Simulation summary

bare Cu(111), inhibitor layer of butylsilane (bound by SiH3(nBu) → SiC4H11* + ½ H2), 1.48 nm² cell
functional: optB88-vdW//r2SCAN+rVV10
remark: r2SCAN+rVV10 missed its lab check on layers' densities and losses
differential adsorption reaction energy per molecule, 4 → 4.7 molecules/nm² (negative = exothermic): -0.47 eV
differential adsorption reaction energy per molecule, 4.7 → 5.4 molecules/nm² (negative = exothermic): -0.67 eV

aqueous cleavage of the Si-F bond of Si(OSiH3)2(OH)-F (a cluster model of fluorinated SiO2) by water, pure water, 3 explicit water molecules added, via the associative pathway
functional: ωB97M-V/SMD//B3LYP-D4
remark: this method missed its lab check
largest free energy barrier at 25 °C measured from the reactants or any preceding minimum: 64.7 kJ/mol
decadic logarithm of the Eyring–Polanyi rate per bond in s⁻¹ at 25 °C in neat water: 1.5

hydroxylated (-111) surface of monoclinic HfO2 with 2.3 terminal OH/nm² and 2.3 bridging OH/nm², loss peak (mostly the O-H stretch of hydrogen-bonded OH bonded to two Hf) in the infrared difference spectrum (after less before, reacting groups only, field normal to the surface, 20 cm-1 line width) of the step O-H* + SiMe3Cl → O-SiMe3* + HCl, A_cell = 1.3 nm²
functional: r2SCAN+rVV10
remark: such values missed their lab check in r2SCAN+rVV10; the product may have lower forms
harmonic frequency: 3113 cm⁻¹

H-covered 4H-SiC(000-1) surface with steps one bilayer high, reaction SiH4(g) + H* → SiH3* + H2(g) (exchange with a surface group; the molecule's Si atom gives one of its own H atoms to the leaving group, and takes the surface's) at a surface Si atom at a step's edge, lateral cell area of 2.62 nm²
functional: ωB97M-V//r2SCAN+rVV10 with a CCSD(T) cluster correction
remark: not checked against measurements
activation barrier from the adsorbed state: 2.54 eV
TS energy vs. separated reactants: 2.29 eV
reverse barrier from the adsorbed products: 2.10 eV
overall reaction barrier, maximum energy rise from any state to a subsequent state, including product desorption: 2.54 eV

adsorbate-free Si0.75Ge0.25(001)-(2×1) with its in-plane lattice constrained to that of Si (−1.0%), reaction PH3(g) → PH2* + H* (dissociative adsorption) at the two atoms of one dimer (bare Ge and bare Ge), lateral cell area of 2.36 nm²
functional: HSE06-D3(BJ)//r2SCAN+rVV10
remark: r2SCAN+rVV10 missed its lab check on barriers; one random arrangement of the alloy
TS energy vs. separated reactants: -0.17 eV
reverse reaction barrier: 1.50 eV

amorphous-phase InGaZnO4, O atom (bonded to 1 In, 1 Ga and 1 Zn; 2.70 Å from the defect) at an O vacancy holding two H (charge 0; as two H on metals; the missing O was bonded to 3 In and 1 Zn; nearest metals In at 1.8 Å, Zn at 2.0 Å, In at 2.2 Å, In at 2.6 Å and Ga at 3.5 Å)
functional: HSE06 on r2SCAN geometries
remark: such values missed their lab check; a learned potential made the glass; includes a lasting rearrangement of the glass
electric quadrupole coupling constant C_Q of the O-17 nucleus: 5.15 MHz

reaction Cu(acac)2* → Cu(acac)* + acac* on Al-terminated θ-CuAl2(001), acac: acetylacetonate
functional: optB88-vdW//rev-vdW-DF2
remark: the same calculation in rev-vdW-DF2 missed its lab check; the saddle has no imaginary mode on a rigid slab; the surface itself rearranges; it probably has a faster way to split
energy of the activated complex relative to the reactant in the gas phase: -4.51 eV

molybdenum (Mo) [#229], under [210] uniaxial tensile stress
functional: DFT-r2SCAN
stored elastic energy at 1% elongation: 1.6 meV atom⁻¹
stored elastic energy at 2.5% elongation: 9.7 meV atom⁻¹
stored elastic energy at 5% elongation: 37.5 meV atom⁻¹
stored elastic energy at 7.5% elongation: 80.3 meV atom⁻¹
stored elastic energy at 10% elongation: 134.7 meV atom⁻¹
stored elastic energy at 12.5% elongation: 195.4 meV atom⁻¹

ZnO:Si (P6₃mc) with [Si] = 8.8×10²⁰ cm⁻³ (2.08% of Zn sites), periodic dopants in charge state q = 0, undoped lattice parameters from r2SCAN, w/o SOC
functional: TASK on r2SCAN geometries
remark: not checked against measurements
band velocity at the Fermi surface normalized to the undoped band's (corrected for the dopant array's band folding): 0.99
spectral weight of the unfolded band at the Fermi surface: 97 %
Si contribution to the band at the Fermi level: 0.5 %
wavefunction weight of the undoped band on the replaced atom at k_F: 0.9 %

a-Si2N2O (NH2: 1.7 nm⁻², OH: 3.4 nm⁻², NH: 3.4 nm⁻²), reaction N-H* + SiMe3(NMe2) → N-SiMe3* + HNMe2 (SiMe3(NMe2) = (dimethylamino)trimethylsilane), supercell area 1.18 nm², p_gas = 10 Pa
functional: transition-state theory on optB88-vdW//r2SCAN+rVV10
remark: r2SCAN+rVV10 missed its lab check on sticking probabilities; its edge-sharing tetrahedra may be unusually reactive; one patch of a glass that a learned potential made; the slab has a lower form; with estimated vibrations
log10(r_net / s⁻¹) per site at 150 °C, competing reactions neglected: -6.9
log10(r_net / s⁻¹) per site at 250 °C, competing reactions neglected: -6.1
log10(r_net / s⁻¹) per site at 350 °C, competing reactions neglected: -5.5
log10(r_net / s⁻¹) per site at 450 °C, competing reactions neglected: -5.1

bare W(110) versus amorphous Si3N4 with 4.3 NH2 and 4.3 NH per nm², initial uptake of bis(tert-butylimido)bis(dimethylamido)molybdenum after the inhibitor butanal (100 Pa; a layer with a one-molecule gap in each cell wherever it stays), precursor at 10 Pa
functional: transition-state theory on r2SCAN+rVV10 (no better than guessing on published processes)
remark: this method missed its lab check on sticking probabilities; first steps on ideal surfaces, not a film's selectivity; one patch of a glass that a learned potential made; the slab has a lower form; this approach missed its lab check on selectivity; uptake on W(110) is rough
log10[uptake rate on W(110) / uptake rate on Si3N4] at 150 °C: -14.6
log10[uptake rate on W(110) / uptake rate on Si3N4] at 250 °C: -12.2

surface reaction CHCNH2_ads → CCNH2_ads + H_ads on NiSi(111), Ni/Si termination
functional: harmonic transition-state theory on optB88-vdW//rev-vdW-DF2
remark: the same calculation in rev-vdW-DF2 missed its lab check on barriers
log₁₀ of the forward rate constant k_f (s⁻¹) at 200 °C: -5.5
log₁₀ of the forward rate constant k_f (s⁻¹) at 300 °C: -2.3
log₁₀ of the forward rate constant k_f (s⁻¹) at 400 °C: 0.0
log10(k_rev/s⁻¹) at 300 °C, per site at unit coverages: -0.1
log10 of the reactive uptake coefficient per gas-surface collision at T = 300 °C: 0.0